| Formula | Symmetry | Case | Method | Remark | Result |
|---|---|---|---|---|---|
| monoclinic As2Se3 | P21/c | Ge on As's site, on the 4e site with 3 Se neighbours at a mean 2.42 Å | r²SCAN+rVV10 | - | no. of unpaired electrons for defect charge +1 0.0; no. of unpaired electrons for defect charge 0 1; no. of unpaired electrons for defect charge -1 0.0; μ_Ge in the PAW sphere at defect charge state q = 0 0.21 μ_B |
| c-boron nitride | - | Co_i center | r²SCAN | a lower state may be missing | no. of unpaired electrons for defect charge +3 0.0; no. of unpaired electrons for defect charge +2 1; no. of unpaired electrons for defect charge +1 2; no. of unpaired electrons for defect charge 0 1; no. of unpaired electrons for defect charge -1 0.0; μ_Co in the PAW sphere at defect charge state q = +2 0.82 μ_B |
| bixbyite indium sesquioxide | Ia-3 | Li_In center, 24d Wyckoff site with 6 oxygen neighbors, average site–O distance 2.19 Å | r²SCAN | - | no. of unpaired electrons for defect charge 0 0.0; no. of unpaired electrons for defect charge -1 1; no. of unpaired electrons for defect charge -2 0.0 |
| gallium(III) antimonide (GaSb) | - | Cl_Sb center | r²SCAN+rVV10 | - | no. of unpaired electrons for defect charge -1 1; no. of unpaired electrons for defect charge -2 0.0 |